Simulation summary

A (110)-oriented slab of InCu2Gd (approximately 9 Å thick, with Ti on the outermost Gd sites) was studied in DFT (PBEsol), where its density of states within about 0.2 eV of the Fermi level equals 0.724 states/eV per atom, its spin polarisation near the Fermi level equals -0.74 % and its largest spin moment on one atom equals 6.988 μB. Within r2SCAN+D3(BJ), Sn2SiGeS4Se4 (space group P1) is found to have a formation energy of -0.40 eV per atom. Neutral interstitial H in orthorhombic distrontium silicide (space group Pnma) (Sr-rich limit, 24-atom supercell) was studied in LAK (remark: doubtful: it includes the strain energy of another functional's geometry), where its formation energy equals 0.44 eV. Within PET-OMat-S (machine-learned potential), Au4Nb (space group I4/m) is found to have a volume of 17.8 Å³ per atom. Sn substituting for P (site 4 of 5) in In4Al2NP5 (space group Pm) (1 in 10) was studied in DFT (PBEsol) (remark: doubtful: the moment doesn't fit the electron count, so bands are partly filled on this k-mesh), where its net spin moment of the cell equals 0.555 μB and its largest spin moment on one atom equals 0.095 μB. Within DFT (r2SCAN), a neutral Mg-on-Pd antisite defect in CuPdZrMg (space group F-43m) (relative to the pure elements, supercell of 32 atoms) is found to have a formation energy of 1.84 eV. Ni8CoFe (space group P4/m) was studied in DFT (r2SCAN), where its volume equals 10.7 Å³ per atom. A Si-for-C substitution in Cr2W2CN3 (space group P-6m2) (1/4 substitution) was studied in DFT (r2SCAN), where its density of states within about 0.4 eV of the Fermi level equals 0.532 states/eV per atom. The neutral Pd vacancy (site 2 of 4) in Ag2Pd9Fe (space group P4/mmm) (supercell of 24 atoms) was studied in DFT (r2SCAN), where its density of states within about 0.4 eV of the Fermi level equals 0.781 states/eV per atom, its spin polarisation near the Fermi level equals -26.97 %, its net spin moment of the cell equals 11.16 μB and its largest spin moment on one atom equals 3.619 μB. Within DFT (LDA), ZrZn2F8 (110) (space group C2/m) (t_film = 11.2 Å) is found to have an ionization potential of 8.97 eV. Within DFT (PBEsol), Al5Co6Ge (space group Cmmm) is found to have a density of states within about 0.4 eV of the Fermi level of 0.550 states/eV per atom, a spin polarisation near the Fermi level of 18.52 % and a largest spin moment on one atom of 0.267 μB. Within PET-OMat-S (machine-learned potential), the neutral Mn vacancy in ilmenite-type sodium manganese trichloride (relative to the pure elements, supercell of 30 atoms) is found to have a formation energy of 2.62 eV. Cd2SePo (space group I-42d) was studied in DFT (PBEsol), where its elastic constant C44 equals 17.96 GPa, its highest zone-centre vibration of the computed cell equals 178.8 cm⁻¹, its Poisson's ratio (Hill average) equals 0.366, its longitudinal speed of sound in a polycrystal equals 3.025 km/s, its transverse speed of sound in a polycrystal equals 1.391 km/s and its elastic Debye temperature equals 146.3 K. Ag2Ba4N (010) (space group P2_1/m) (t_film = 3.8 Å) was studied in PET-OMAD-S (machine-learned potential) (remark: doubtful: the cells may differ in a second way, such as a distortion that only some of them made, so their differences needn't come from the stated change), where its surface energy equals 0.26 J/m². NiCoTaSi3 (space group R3m) was studied in hybrid DFT (HSE06) (remark: doubtful: the average over energy may be far from the value at the Fermi level itself, and can even change the other way), where its density of states within about 0.4 eV of the Fermi level equals 0.147 states/eV per atom. Within r2SCAN+D3(BJ), Ga5InTe4S2 (space group Cm) is found to have a formation energy of -0.50 eV per atom. Within hybrid DFT (HSE06), AlAgZr (10-10) (space group P-62m) (t_film = 11.7 Å) is found to have a theoretical band gap of 0.00 eV. AlTaSi (0001) (space group P3_212) (t_film = 11.2 Å) was studied in DFT (r2SCAN), where its surface energy equals 2.12 J/m². Within PET-OMat-S+D3(BJ) (machine-learned potential), Ag2RbCsS6 (space group C2) is found to have a formation energy of -0.53 eV per atom. Within vdW-DF3-opt1, Mo8Ti (100) (space group I4/mmm) (t_film = 9.4 Å) (remark: doubtful: it includes the strain energy of another functional's geometry) is found to have a surface energy of 3.73 J/m². Within DFT (PBEsol), Ni5Fe (110) (space group P4/mmm) (t_film = 3.5 Å) is found to have a density of states within about 0.2 eV of the Fermi level of 1.504 states/eV per atom, a spin polarisation near the Fermi level of -76.72 % and a largest spin moment on one atom of 2.963 μB. Within HSE12s, Sn6AuPd8 (space group R-3) is found to have a theoretical band gap of 0.00 eV. Within DFT (PBEsol), AlSr (space group P6_3/mmc) is found to have a density of states within about 0.2 eV of the Fermi level of 0.648 states/eV per atom. Within PBEsol+SOC, a P-for-O substitution in zircon-type gadolinium vanadate (1/24 substitution) (remark: doubtful) is found to have a net spin moment of the cell of 42.73 μB, a largest spin moment on one atom of 6.745 μB and a largest orbital moment on one atom, in size of 0.022 μB. The neutral Au vacancy in AuMoTi2 (space group Fm-3m) (relative to the pure elements, supercell of 32 atoms) was studied in r2SCAN+SOC (remark: doubtful: it includes the strain energy of another functional's geometry), where its formation energy equals 2.74 eV. Neutral interstitial H in MgCa3Ba4 (space group P4/mmm) (supercell of 32 atoms) was studied in MVS, where its density of states within about 0.4 eV of the Fermi level equals 1.248 states/eV per atom. Within DFT (r2SCAN), a Li-for-Ti substitution in L12 Pd3Ti (1/8 substitution) is found to have a substitution energy of 0.65 eV. AgYSrSe3 (001) (space group P2_1/m) (t_film = 8.9 Å) was studied in DFT (r2SCAN), where its ionization potential equals 5.30 eV. CrTe2I (space group C2/m) was studied in TASK, where its largest spin moment on one atom equals 3.325 μB. Within hybrid DFT (HSE06), a Zn-for-Au substitution (next to 5 Au, 4 Sc and 1 V) in Au4VSc (space group P4/mmm) (1/16 substitution) (remark: doubtful: the cells may be in different spin or electronic states, so their differences needn't come from the stated change) is found to have a density of states within about 0.4 eV of the Fermi level of 0.254 states/eV per atom, a spin polarisation near the Fermi level of 2.49 % and a net spin moment of the cell of 8.1 μB. BiSb3Se8 (space group P1) was studied in MS-PBEl, where its mean electron effective mass equals 0.21 electron masses. The neutral La vacancy in MgCu2-type lanthanum dialuminide (supercell of 24 atoms) was studied in DFT (r2SCAN), where its mean outward shift of the defect site's first shell of neighbours equals -0.011 Å and its largest shift of a host atom equals 0.226 Å.